Calculated properties

According to PBEsol, the Σ43 (335)[1-10] symmetric tilt grain boundary in diamond-cubic Si (remark: not checked against measurements; may depend on the cell's size) has a GB energy of 0.322 J/m2. According to ωB97X-D3(BJ), gaseous Sc(SiH3)Cl2 (name: dichloro(silyl)scandium) has a ZPE correction of 0.712 eV, a minimum harmonic frequency ω_min of 49 cm⁻¹ and a highest harmonic vibrational frequency of 2208 cm⁻¹. At the transition-state theory on rev-vdW-DF2//r2SCAN+rVV10 level, the reaction aniline → NHPh* + H* (by N-H scission) on bare Co(0001) (0.84 nm² cell, gas at 10 Pa) (remark: this method missed its lab check on sticking probabilities) shows an activation energy for reaction out of the adsorbed state from the Arrhenius equation at 250 °C of 0.64 eV, a base-10 logarithm of the unimolecular rate constant from the adsorbed state in s⁻¹ at 250 °C of 6.9, a log10(k_rev/s⁻¹) at 250 °C of 5.3 and a log10 of the reactive sticking coefficient at 250 °C of 0.0. According to HSE06 ΔSCF on r2SCAN geometries, a nearest-neighbor Ge_Ga–H_i pair in α-gallium mononitride (charge 0, atom: N with 3 Ga at 1.98 Å and 1 Ge at 2.02 Å, 2.0 Å from the defect) (remark: such values missed their lab check) has a N 1s XPS chemical shift relative to the defect-free host of 0.20 eV. According to r²SCAN, an O atom (bonded to 1 In, 1 Ga and 1 Zn; 3.77 Å from the defect) at interstitial H (charge -1; as a hydroxyl; nearest metals Ga at 2.3 Å, Zn at 2.5 Å, Ga at 2.7 Å, Ga at 2.8 Å and Zn at 3.0 Å) in amorphous InGaZnO4 of low density (4.75 g/cm³) (remark: not checked against measurements; a learned potential made the glass; it may ionize in a larger cell; metals trap two of the electrons, and in HSE06 such forms are almost never as stable as charge +1; includes a lasting rearrangement of the glass; without the cell's charged background, about 0.2 eV higher per unit of positive charge; with the core hole its sign may differ) has an initial-state O 1s core-level binding energy shift relative to the O average in the defect-free film of -0.06 eV and an initial-state ΔBE(O 1s) vs. the same atom without the defect of 0.18 eV. According to HSE06, the point defect F_Se in 2H-molybdenum(IV) selenide (remark: this method missed its lab check) has a trap level Et − Ev (+1/0) of 0.58 eV and a trap depth Ec − Et (+1/0) of 0.83 eV. According to rev-vdW-DF2//r2SCAN+rVV10, the reaction O(surface) + 2 HF(g) → 2 F(surface) + H2O(g) on fluorinated α-Al2O3(0001) surface bearing 15.3 bridging F/nm², after 2.9 O/nm² were each substituted by 2 F (surface area of 1.37 nm² per cell) (remark: not checked against measurements; a rebuilt layer, which a real surface needn't reach) has a mean energy of reaction for building up this coverage from zero of -0.49 eV and an average ΔE of reaction over the coverage range from 2.2 per nm² to the present coverage of -0.30 eV. According to RPBE//rev-vdW-DF2, Al(acac)(CH3)2 on the Al/Co-terminated CoAl(110) surface (acac: acetylacetonate) (remark: the same calculation in rev-vdW-DF2 missed its lab check) has an adsorption energy (negative values indicate binding) of 0.51 eV and an energy of formation from Al(s), CH4(g), H2O(g) and H2(g) of 6.30 eV. At the non-spin-polarized r2SCAN+rVV10//rev-vdW-DF2 level, the surface reaction CH2(a) → CH(a) + H(a) over Al3Ti(110) (remark: the same calculation in rev-vdW-DF2 missed its lab check; these minima needn't be the lowest) shows a forward Eb with the local minimum just ahead of the TS on the path as initial state of 0.684 eV and a reverse Ea from the product-side minimum next to the TS of 0.307 eV. According to r2SCAN with semicore states, an O atom (bonded to 1 In and 2 Ga at 1.82 to 2.20 Å) in a-InGaZnO (In:Ga:Zn = 2:3:1) (pristine structure from quench run 1) (remark: such values missed their lab check; a learned potential made the glass) has a C_Q(¹⁷O) of 4.72 MHz. At the HSE06 on r2SCAN geometries level, a Zn atom (neighbours O at 1.91, 1.93, 1.99 and 2.00 Å; nearest metal Zn at 2.74 Å; 4.83 Å from the defect) at an O vacancy (charge +1; the missing O was bonded to 2 Ga and 1 Zn; nearest metals Ga at 1.6 Å, Ga at 1.9 Å, Zn at 2.1 Å, Zn at 3.8 Å and Ga at 3.8 Å) in amorphous In-Ga-Zn oxide (In:Ga:Zn = 1:3:2) (remark: a learned potential made the glass; this form is never the stable one in HSE06) shows an integrated s spin density within the atom's PAW sphere of 0.003 electrons, an on-site p spin magnetisation within the PAW radius of 0.002 electrons and a d-orbital spin population in the atom's PAW sphere of 0.001 electrons. According to r2SCAN+rVV10, a parallel bilayer of SnS2 on GaSe with its upper layer shifted 7/12 of the cell's long diagonal from AbbA AbC stacking (sites lettered from the bottom, anions in capitals, strained to a common lattice, AbbA BcA is at 1/3) (remark: not checked against measurements) has a ΔE relative to the AbbA BcA configuration of 13.04 meV per unit cell, a spacing of the atomic planes bounding the van der Waals gap of 3.260 Å and a potential step (top vacuum minus bottom vacuum) of -33.9 mV. At the r2SCAN-D4//ωB97X-D3(BJ) level, the gas-phase dissociative electron attachment e⁻ + AsH2(NCO) → AsH(NCO)⁻ + H (remark: not checked against measurements) shows a thermochemical reaction threshold ΔE(0 K) of 1.30 eV. At the ωB97M-V//ωB97X-D3(BJ) level, gaseous Fe(OAc)2 (name: bis(acetato)iron) shows a 2S+1 (ground state) of 5. At the DD-RSH-CAM level, Zn on Ta's site in B-Ta2O5 (space group C2/c) (remark: not converged with the cell's size; the carriers may be the host's own; a charge may not be stable) shows a trap level Et − Ev (+3/+2) of 1.47 eV and a trap depth Ec − Et (+3/+2) of 4.18 eV. At the PBE0-D3(BJ) level, the gas-phase reaction Ti(N(CH3)2)2Cl2 → Ti(N(CH3)2)2Cl + Cl (remark: not checked against measurements) shows a reaction enthalpy at 298 K of 434.5 kJ/mol and an entropy change on reaction at a temperature of 298 K and a pressure of 1 bar of 140 J/(mol K). According to r2SCAN+rVV10, the reaction [C4H9O3P]H* + MoCl5 → [C4H9O3P]MoCl4* + HCl at a full inhibitor layer of butylphosphonic acid (bound by BuPO3H2 → PC4H10O3* + ½ H2; 5.4 per nm²) on bare Cu(111) (1.48 nm² cell) (remark: not checked against measurements; from a constrained structure, not a true saddle; the adsorbed precursor is ionized, so this holds only at about one per cell) has a ΔE‡ (from the adsorbed state) of 3.50 eV. According to r2SCAN+rVV10 on rescaled rev-vdW-DF2 geometries, out-diffusion of hydrogen at the (110) face of tungsten (H areal density 1.8 nm⁻², from the energetically preferred site 2.15–4.3 Å below the surface to that in the top 2.15 Å) has an Ea (overall, without ZPE) of 0.44 eV. According to r2SCAN molecular dynamics, the recoil ejection of SiCl3 from the surface of Si0.5Ge0.5(100)(2×1) with one H at each end of every dimer, after taking up 3.3 × 10¹⁴ HCl/cm² (4.139 eV of recoil energy imparted along the outward normal to the entire SiCl3 moiety, attached via 1 Si–Ge bond with its Si lying 1.19 Å beneath the topmost atom, 1.22 nm² simulation cell, 0 K, single run) has a peak restoring force on the SiCl3 group of 1.93 eV/Å, a SiCl3 displacement along the outward normal at peak force of 0.860 Å, a SiCl3 desorption angle, measured from the normal as it comes clear of 8 °, a surface-parallel component of the SiCl3 translational energy at escape of 0.01 eV, a rotational and vibrational kinetic energy of SiCl3 on leaving the surface of 0.11 eV and a total kinetic energy of the slab atoms at the moment the SiCl3 comes clear of 0.43 eV. According to r²SCAN, C at the Rh(111)/TiN(111) coincidence interface with N-terminated TiN (Γ = 1/1.00 atoms/nm², 16:13 interface supercell, twisted by 13.9°, TiN lattice strained -0.4% and -0.4%) (remark: not checked against measurements; an idealized interface, with no sites tried inside the TiN; the host has moments that may be an artifact) has a fracture-surface segregation energy of an interstitial solute relative to bulk Rh, solute on the Rh side (negative if bound) of -0.79 eV. At the HSE06-D3(BJ)//r2SCAN+rVV10 level, the reaction Ga (adatom) + Al (top layer) → Ga (top layer) + Al (adatom) (an adatom's exchange into the top layer) on clean AlN (11-20) facet (A = 1.07 nm² per surface cell) (remark: not checked against measurements) shows a reaction energy ΔE of 1.78 eV. At the r2SCAN+rVV10 level, Zn-doped, O-deficient tetragonal HfO2 (P42/nmc) with Zn on 9.38% of cation sites and compensating vacancies on 4.69% of O sites (unstressed, disorder represented by a single Hf29Zn3O61 quasirandom cell) (remark: the tetragonal cell is distorted, and is tetragonal only on average) shows a V per cation of 32.72 Å3. According to scalar-relativistic Hartree-Fock, a free pair of neutral bromine and tungsten atoms (lowest-energy spin-unrestricted solution found) (remark: unlike r2SCAN's) has a number of unpaired electrons (nα − nβ) at r = 0.4 Å of 3, a number of unpaired electrons (nα − nβ) at r = 0.5 Å of 3, a number of unpaired electrons (nα − nβ) at r = 0.7 Å of 3, a number of unpaired electrons (nα − nβ) at r = 0.8 Å of 3, a number of unpaired electrons (nα − nβ) at r = 0.9 Å of 3 and a number of unpaired electrons (nα − nβ) at r = 1 Å of 3. At the CCSD(T)//ωB97X-D3(BJ) level, the process e⁻ + TiCl(NH2) → TiCl + NH2⁻ (dissociative attachment, gas phase) (remark: not checked against measurements) shows a thermochemical reaction threshold ΔE(0 K) of 3.48 eV.